We ran a learned potential, in random cells that it relaxed and DFT didn't on W3TeS5 in C2/m (pair: S Te) and found that its ordering energy from a machine-learning potential, with cells relaxed by the potential rather than by DFT is 4 meV/atom.